Al diffusion along the coincidence interface of Cu(111) with two sheets of graphene, matched at 12:13 surface cells, rotated by 16.1°, graphene strained by -1.5% and -1.5% by rev-vdW-DF2 (remark: the same calculation in r2SCAN missed its lab check; an idealized interface) → migration barrier of the pair of substitutional Al and a vacancy on Cu sites (along [-101]) 0.61 eV, migration barrier of the pair of substitutional Al and a vacancy on Cu sites (along [1-21]) 0.61 eV, migration barrier of the Al interstitial or interstitialcy (along [-101]) 0.85 eV, migration barrier of the Al interstitial or interstitialcy (along [1-21]) 0.85 eV